Computed values

| Compound | Space group | Theory | Formation energy [eV per atom] |
|---|---|---|---|
| tetragonal SrCa<sub>3</sub>Cu<sub>2</sub>Sb<sub>2</sub> | P-4m2 | DFT (r2SCAN) | -0.6 |
| HfTi2Cu3Ga3 | Amm2 | PET-OMat-S (machine-learned potential) | -0.3 |